When a pair made of a N substitutional on O and a Sr substitutional on Hf in ZrHfO4 (#7) (chemically ordered alloy, most stable configuration at every charge state) is calculated with DD-r²SCAN (remark: not checked against measurements), the relaxation volume for q = +2, EF at the VBM is 17.3 Å³ and the relaxation volume ΔV_rel of the +2 charge state, Fermi energy at the conduction band edge is 21.6 Å³. When a pair made of a Mg substitutional on Ga and a Zn substitutional on Ga in hexagonal GaN (minimum-energy configuration at every charge state) is calculated with DD-r²SCAN (remark: the pair may not be bound; not checked against measurements), the relaxation volume for q = -2, EF at the VBM is 5.6 Å³, the relaxation volume ΔV_rel of the -2 charge state, Fermi energy at the conduction band edge is -6.4 Å³, the sensitivity of the defect formation energy to biaxial tensile strain in the (001) plane, charge state -2, electron chemical potential at the VBM is -71 meV/%, the minimum ∂E_form/∂ε over orientations, uniaxial tension along [100] with lateral relaxation, charge state -2, Fermi level at Ev is -25 meV/% and the formation energy change per unit tensile strain under [100] uniaxial stress, highest value over orientations, q = -2, EF at the valence band maximum is -23 meV/%. When Cl bound to the Ru vacancy in RuO2 (#136) (nearest neighbors of Cl: 1 O) is calculated with r²SCAN (remark: run without spin, though r2SCAN would give the crystal moments; rough, from a coarse k-mesh), the relaxation volume is 7.0 Å³. When a pair made of an As antisite on the Ga site and a Te substitutional on As in zinc-blende GaAs (#216) (minimum-energy configuration at every charge state) is calculated with r²SCAN, the V_rel (q = 0) is 19.5 Å³, the dE_f/dε for biaxial strain in the (001) plane, tension positive, q = 0 is -101 meV/%, the dE_f/dε for uniaxial stress ∥ [110] (ε > 0 in tension, q = 0, min. over orientations) is -51 meV/% and the rate of change of the formation energy with uniaxial-stress tensile strain along [110], q = 0, highest value over orientations is -48 meV/%. We ran r²SCAN on a pair made of substitutional N and a monovacancy in Ge-I (minimum-energy configuration at every charge state) and found that its relaxation volume for q = -2, EF at the VBM is -33.7 Å³, its relaxation volume ΔV_rel of the -2 charge state, Fermi energy at the conduction band edge is -48.6 Å³, its (dE_f/dε_∥)_min over orientations, (001) biaxial strain, tension positive, q = -2, EF = E_VBM is 175 meV/%, its largest (most positive) strain derivative of the formation energy among defect orientations, (001) biaxial tension, charge state -2, Fermi level at the valence band maximum is 240 meV/%, its minimum ∂E_form/∂ε over orientations, uniaxial tension along [110] with lateral relaxation, charge state -2, Fermi level at Ev is 37 meV/% and its formation energy change per unit tensile strain under [110] uniaxial stress, highest value over orientations, q = -2, EF at the valence band maximum is 199 meV/%. When the S interstitial in theta-Al2O3 (#12) (in the lowest-lying minimum on its diffusion path) is calculated with GGA-PBEsol (remark: not checked against measurements), the relaxation volume for q = -2, EF at the VBM is 17.4 Å³ and the relaxation volume ΔV_rel of the -2 charge state, Fermi energy at the conduction band edge is 3.0 Å³. When a pair made of a Be substitutional on In and a N substitutional on P in zinc-blende InP (minimum-energy configuration at every charge state) is calculated with HSE (remark: the pair may not be bound), the relaxation volume for q = -1, EF at the VBM is -51.0 Å³, the relaxation volume ΔV_rel of the -1 charge state, Fermi energy at the conduction band edge is -65.2 Å³, the sensitivity of the defect formation energy to biaxial tensile strain in the (001) plane, charge state -1, electron chemical potential at the VBM is 205 meV/%, the minimum ∂E_form/∂ε over orientations, uniaxial tension along [110] with lateral relaxation, charge state -1, Fermi level at Ev is 90 meV/% and the formation energy change per unit tensile strain under [110] uniaxial stress, highest value over orientations, q = -1, EF at the valence band maximum is 113 meV/%. We ran r²SCAN on In on Sn's site next to N on O's site in rutile SnO2 (P42/mnm) (in its lowest form at each charge) (remark: not checked against measurements) and found that its relaxation volume for q = +3, EF at the VBM is 10.8 Å³ and its relaxation volume ΔV_rel of the +3 charge state, Fermi energy at the conduction band edge is 36.5 Å³.